Simulation summary

Formula & System & Theory & Remark & Result \\
\hline
isolated slab with 8 metal-atom layers built from bulk antipolar Pbca Hf0.5Zr0.5O2 in the (201) orientation & hkl relative to a 10.0 Å × 5.2 Å × 5.1 Å cell, alternating Hf and Zr cation planes, each surface covered with 3 H2O per 75 Å² cell & r2SCAN+rVV10 & the same calculation in HSE06 missed its lab check; sensitive to the arrangement of H; the k-mesh can miss a band edge & IP (bulk VBM, higher-vacuum-level side) 7.30 eV; depth of the bulk valence band maximum below the lower of the two surface vacuum levels 6.95 eV \\
a free-standing (-111) film of 6 cation layers cut from monoclinic (P21/c) ZrO2 & bare, doped with 1 Zn for Zr and 1 O vacancy per 44 Å² cell, dopants in the outermost cation layer & one-shot HSE06 on r2SCAN+rVV10 orbitals and geometries & not checked against measurements; the k-mesh can miss a band edge & ionization potential (IP) at the face nearest the dopants 7.68 eV; ionization energy at the surface far from the dopants 7.59 eV; electron affinity E_ea of the film face nearer the dopant atoms 2.58 eV; electron affinity of the far surface 2.49 eV; computed band-gap energy (counting any surface states) 5.10 eV \\
Pca2_1 ZrO2 (011) slab in vacuum (10 cation layers) & c as the polar axis, unpassivated & r2SCAN+rVV10 & not checked against measurements; it may have no barrier to the lower form; only metastable; the k-mesh can miss a band edge & ionization energy I at the face with positive polarization charge 4.33 eV; ionisation potential at the negatively polarised face 6.26 eV; electron affinity χ of the positively poled surface 1.78 eV; E_vac − E_CBM at the negative polar face 3.71 eV; computed band-gap energy (counting any surface states) 2.54 eV \\
Pca2_1 ZrO2 (010) slab in vacuum (6 cation layers) & 2×1 surface cell, polar axis c, bare, 1 La on the Zr sublattice and 1 interstitial H per 54 Å² cell, dopants in the outermost cation layer & r2SCAN+rVV10 & not checked against measurements; the k-mesh can miss a band edge & ionization potential (IP) at the face nearest the dopants 6.32 eV; ionization energy at the surface far from the dopants 8.00 eV; electron affinity E_ea of the film face nearer the dopant atoms 2.31 eV; electron affinity of the far surface 3.99 eV; computed band-gap energy (counting any surface states) 4.01 eV \\